Calculated properties

| Compound | Space group | Case | Theory | Remark | Formation energy [eV/atom] | measured |
|---|---|---|---|---|---|---|
| LaCo₃CuC | P6/mmm | - | MACE-MPA-0 (machine-learned potential) | - | -0.13 | - |
| WRuCo | P6₃/mmc | - | r2SCAN meta-GGA | - | 0.07 | - |
| pyrite-type RuS₂ | - | - | DFT-LDA | doubtful: it includes the strain energy of another functional's geometry | -0.85 | formation enthalpy -47 kcal/mol (298 K) |
| La₂Rh₄IrAs₃ | P4̄m2 | - | MACE-MPA-0 (machine-learned potential) | - | -0.80 | - |
| Ge₉C₇ | P3m1 | - | PET-OMAD-S (machine-learned potential) | doubtful: it includes the strain energy of another functional's geometry | 0.71 | - |
| CoPd₃Ge₂Si₂ | P4mm | - | r2SCAN meta-GGA | doubtful: it includes the strain energy of another functional's geometry | -0.31 | - |
| MoSi2 | Pnma | - | LAK | doubtful: it includes the strain energy of another functional's geometry | -0.38 | MoSi2 (I4/mmm): formation enthalpy -31.48 kcal/mol (298 K) |
| La2Rh4FeSb3 | P-4m2 | - | DFT (PBEsol) | - | -0.72 | - |
| AgNaIn₂Te₄ | I4̄2m | - | OFR2 | - | -0.45 | - |
| Sc₄AsTeSeS | Imma | Imma ordering, 100% unlike pairs | BEEF-vdW | - | -1.49 | - |
| Sr₂ZnSb₂ | Cmc2₁ | - | vdW-DF-cx | - | -0.90 | - |
| Ga5AlP4Sb2 | P3m1 | - | PET-OMAD-S (machine-learned potential) | - | -0.27 | - |
| CdLi₂SiTe₄ | I4̄2m | - | AM05 | - | -0.49 | - |
| Yb₂PdPtSb₂ | P4̄m2 | - | HSE06 hybrid DFT | - | -0.95 | - |
| Sc₅In₄Ge | P4/mmm | - | PET-OMAD-S (machine-learned potential) | - | -0.54 | - |
| CaLaCo4Ge4 | P4/mmm | - | DFT (PBEsol) | - | -0.57 | - |
| CdWN₂ | P6₃/mmc | - | r2SCAN meta-GGA | - | -0.18 | - |
| Cs₅AuO₂Se | P4/mmm | - | WC | doubtful: it includes the strain energy of another functional's geometry | -1.04 | - |
| Mg₂Ta₂O₇ | C2/m | - | SOGGA | doubtful: it includes the strain energy of another functional's geometry | -2.77 | - |
| ZnCdGe₂As₄ | P1 | - | PET-OMat-S (machine-learned potential) | - | -0.11 | - |
| SnO₂ | C2/m | - | MACE-MPA-0 (machine-learned potential) | - | -1.78 | SnO2 (tetragonal, P42/mnm): formation enthalpy -577.6 kJ/mol (298.15 K) |
| Ag₃BiSe₄ | I4̄2m | - | r2SCAN meta-GGA | - | -0.11 | - |
| NbNi₃Te₄ | P4̄3m | - | DFT (PBEsol) | doubtful | -0.16 | - |
| Pb₂GaNbO₆ | Fm3̄m | - | HSE06 hybrid DFT | - | -1.91 | - |
| Pb₆Si₃C | I4̄m2 | - | TM | doubtful: it includes the strain energy of another functional's geometry | 0.57 | - |
| Pb₃H₄Br₂ | P3̄m1 | - | HSE06 hybrid DFT | - | 0.00 | - |
| LiNbIrAl | P4̄2m | - | HSE06 hybrid DFT | doubtful: it includes the strain energy of another functional's geometry | -0.68 | - |
| IrIn4 | Im-3m | - | DFT (PBEsol) | - | -0.01 | - |
| Sc₄PTeSeS | P2/m | - | r2SCAN meta-GGA | - | -1.79 | - |
| Zr6RuGa2 | P-62m | - | WC | doubtful: it includes the strain energy of another functional's geometry | -0.45 | - |
| Hf₃Nb₂C₄ | C2/m | - | DFT (PBEsol) | - | -0.88 | - |
| In₅PAs₄ | I4/mmm | - | PET-OMat-S (machine-learned potential) | - | -0.02 | - |